First-principles data

p(2×1)-O/Mo(110) (0.5 ML, threefold hollow), Cl atom (bonded to Si, and to Mo of the surface) of intact adsorbed SiMe3Cl, coverage 0.89 × 10¹⁴ cm⁻²; RPBE ΔSCF on r2SCAN+rVV10 geometries (remark: not checked against measurements; at best metastable, as a reacted form is lower); core-level Cl 2p3/2 binding-energy shift (relative to Cl bonded to Si in gaseous SiMe3Cl, after adding the adsorbate-free surface's work function) -0.63 eV
bare Ru(0001), Cl atom (bonded to 3 Ru of the surface; one of 2 alike) of the adsorbed product of the step MoCl4* → MoCl3* + Cl* (earlier: MoCl5 dissociates at its bond to Cl), coverage 0.99 per nm²; PBEsol ΔSCF on r2SCAN+rVV10 geometries (remark: not checked against measurements; the product may have lower forms); core-level Cl 2p3/2 binding-energy shift (relative to Cl bonded to H in gaseous HCl, after adding the adsorbate-free surface's work function) -3.34 eV
dried amorphous SiO₂ surface with strained, exposed Si and a free OH density of 1.4 nm⁻², Cl atom (in Cl5Ta; bonded to Ta; Cl-Ta 2.26 Å) of reacted TaCl5 (inserted into a surface Si-O bond), coverage 0.69 × 10¹⁴ cm⁻²; PBEsol ΔSCF on r2SCAN+rVV10 geometries (remark: not checked against measurements; one small patch, and a learned potential made the glass; the surface is metastable, as it has a lower form; other products may be lower); core-level Cl 2p3/2 binding-energy shift (relative to Cl bonded to Ta in gaseous TaCl5, the mean over its unlike such atoms) -0.73 eV
clean NiSi(010) (Pnma setting, b the shortest axis), Cl atom (bonded to Si, and to Ni of the surface; one of 2 alike) of intact adsorbed SiHCl3, coverage 0.89 × 10¹⁴ cm⁻²; PBEsol ΔSCF on r2SCAN+rVV10 geometries (remark: not checked against measurements; the thin slab distorts; the surface is metastable, as it has a lower form; at best metastable, as a reacted form is lower); core-level Cl 2p3/2 binding-energy shift (relative to Cl bonded to Si in gaseous SiHCl3, after adding the adsorbate-free surface's work function) -3.28 eV
amorphous Al₂O₃ bearing 7.2 OH groups per square nanometer, Cl atom (in a molecule with no bond to the surface; bonded to Si; accepting an H bond from O) of intact adsorbed SiMe3Cl, coverage 0.90 × 10¹⁴ cm⁻²; PBEsol ΔSCF on r2SCAN+rVV10 geometries (remark: not checked against measurements; one small patch, and a learned potential made the glass; the surface is metastable, as it has a lower form; at best metastable, as a reacted form is lower); core-level Cl 2p3/2 binding-energy shift (relative to Cl bonded to Si in gaseous SiMe3Cl) -0.65 eV
bare Ir(111), Cl atom (bonded to 3 Ir of the surface) of reacted SiCl2 (split into ClSi (on Ir) and Cl (on Ir)), coverage 0.98 per nm²; PBEsol ΔSCF on r2SCAN+rVV10 geometries (remark: not checked against measurements; other products may be lower); core-level Cl 2p3/2 binding-energy shift (relative to Cl bonded to Si in gaseous SiCl2, after adding the adsorbate-free surface's work function) -1.65 eV
bare monoclinic-phase HfO₂ (-111) substrate, Cl atom (bonded to 2 Hf of the surface) of reacted Cl2 (split into Cl (on O) and Cl (on Hf)), coverage 0.76 × 10¹⁴ cm⁻²; HSE06 ΔSCF on r2SCAN+rVV10 geometries (remark: not checked against measurements; other products may be lower); core-level Cl 2p3/2 binding-energy shift (relative to Cl bonded to Cl in gaseous Cl2) -4.45 eV
bare Si(100), with buckled dimers (p(2×2)), Cl atom (in Cl2MoO; bonded to Mo; Cl-Mo 2.23 Å) of reacted MoOCl4 (split into Cl2MoO (on Si) and 2 × Cl (on Si)), coverage 0.85 per nm²; PBEsol ΔSCF on r2SCAN+rVV10 geometries (remark: not checked against measurements; other products may be lower; less sure, as electrons probably drifted into a level that the hole pulls down); core-level Cl 2p3/2 binding-energy shift (relative to Cl bonded to Mo in gaseous MoOCl4) -1.84 eV
clean (110)-oriented RuAl surface, Cl atom (bonded to Mo) of intact adsorbed MoOCl4, coverage 1.00 × 10¹⁴ cm⁻²; PBEsol ΔSCF on r2SCAN+rVV10 geometries (remark: not checked against measurements; at best metastable, as a reacted form is lower; a charge-transfer final state, so the main line may lie higher); core-level Cl 2p3/2 binding-energy shift (relative to Cl bonded to Mo in gaseous MoOCl4, after adding the adsorbate-free surface's work function) -3.14 eV